Computed values

Compound	Space group	Case	Method	Remark	Result
half-Heusler LiZnN	-	(311) surface, terminated by half a plane of Li over N and, on the other side, terminated by half a plane of Li over Zn	r²SCAN	-	mean surface energy 1.69 J/m²; mean tensile surface stress averaged over directions 1.2 N/m
HgGa4Sb4Te	No. 160	antisite tellurium on the antimony sublattice, Wyckoff site 3a, (x, y, z) = (0, 0, 0.05), atomic chemical potentials minimizing the defect formation energy	r2SCAN+rVV10 with HSE06 band edges	-	formation energy with Fermi level at valence band top (charge +1) 0.07 eV; formation energy with Fermi level at valence band top (charge 0) 0.64 eV; formation energy with Fermi level at valence band top (charge -1) 1.95 eV
Cu2ZnSnSeS3	P1	(11-1) surface, ending in Cu over SnS2, from the bulk band edges	HSE06	-	ionization energy 5.6 eV
rhombohedral LaGaO3	No. 167	nickel dopant on a gallium site, in the growth environment that most promotes this defect	r2SCAN with HSE06 band edges	further charges may be stable	formation energy with Fermi level in mid gap -0.26 eV
SrZn2As2	No. 164	(10-11) surface, terminated by Zn over As, from the bulk band edges	HSE06	-	ionization energy 3.9 eV
AgC2N3	No. 152	(11-20) surface, terminated by AgC2N4 (out of Ag3C2N4) over 2 C, 2 N, Ag3C2N4 and 2 C, from the bulk band edges	r2SCAN+rVV10	-	ionization energy 6.8 eV
Ag2ZnSnS4	No. 121	neutral sulfur vacancy defect, S-rich	r²SCAN	-	unrelaxed formation energy 2.71 eV; change of net moment 0.0 μB
Sc5TaC4	No. 12	(001) surface, terminated by half a plane of Sc over Sc and C	r²SCAN	-	outer atoms move out from slab middle (Sc) -0.20 Å
AlVTe2O8	No. 14	-	r2SCAN+rVV10	-	nearest neighbours (V–O) 1.62 Å; nearest neighbours (Al–O) 1.81 Å; nearest neighbours (Te–O) 1.87 Å
GeSi2O6	No. 15	oxygen self-interstitial	HSE06	-	transition level above valence band (+1/0) 1.25 eV; transition level below conduction band (+1/0) 5.38 eV; transition level above valence band (0/-1) 3.94 eV; transition level below conduction band (0/-1) 2.69 eV; transition level above valence band (-1/-2) 4.30 eV; transition level below conduction band (-1/-2) 2.33 eV
Nd10S19	P42/n	Br on S's site, site 2a at 0.25 0.25 0.25, in the growth that favours it most	r2SCAN with HSE06 band edges	-	formation energy with Fermi level at valence band top (charge +1) -0.31 eV; formation energy with Fermi level at valence band top (charge 0) 0.86 eV
Sb6O7(SO4)2	No. 37	(110) surface, terminated by half a plane of O over S (out of OS), O, O (out of OS), O, Sb, half a plane of O and Sb, from the bulk band edges	r²SCAN	-	ionization energy 8.4 eV
BaSn2O3	C2/c	interstitial O	r2SCAN with HSE06 band edges	further charges may be stable	emission width at 300 K (hole capture at charge -2) 0.40 eV
CaPdPb	No. 189	(10-10) surface, terminated by half a plane of CaPdPb over Pb	r²SCAN	-	tensile surface stress averaged over directions 0.4 N/m
Na(H3PO4)(H2PO4)	P21/c	(100) surface, ending in H over H and O, from the bulk band edges	HSE06	-	ionization energy 9.2 eV
Ca4NiO6	No. 167	-	r2SCAN+U	-	energy above hull 4 meV/atom; density 3.96 g/cm³
AgIrBr4	No. 12	-	r2SCAN+rVV10	-	layer electron affinity 4.56 eV; layer thickness between outermost nuclei 2.84 Å; layer spacing in the crystal 5.71 Å; shortest contact between layers 3.59 Å
Zr3Ru4Sb	No. 166	(10-11) surface, terminated by Sb over Ru and, on the other side, terminated by Ru over Zr, Ru, Zr, Ru and Zr	r²SCAN	-	mean surface energy 1.93 J/m²; mean tensile surface stress averaged over directions 2.5 N/m
Hf2Ge0.5Si0.5	No. 140	randomly mixed alloy	r²SCAN	-	formation energy -0.8 eV per atom
Ca5CoO6	C2/m	(10-1) surface, ending in Ca5CoO6 over Ca5CoO6	r2SCAN+U	-	moment within spheres of topmost atoms (Co) 2.58 μB
Sr6ZrO8	No. 225	lithium dopant on a strontium site	r2SCAN with HSE06 band edges	-	transition level above valence band (0/-1) 1.17 eV; transition level below conduction band (0/-1) 4.13 eV
Rb2NaAl6F21	No. 5	magnesium dopant on an aluminum site, Wyck. 4c, x/a = 0.19, y/b = 0.72, z/c = 0.31	HSE06	further charges may be stable; By its imaginary polar vibration the perfect crystal would distort at 0 K, and these numbers are for the undistorted form	transition level above valence band (0/-1) 1.35 eV; transition level below conduction band (0/-1) 8.22 eV
Ti4Cr3Mn5	No. 38	(001) surface, terminated by Cr over 2 Ti	r²SCAN	-	work function 4.0 eV
baddeleyite-type NbON	-	(11-1) surface, terminated by O over N, from the bulk band edges	r²SCAN	-	electron affinity 4.7 eV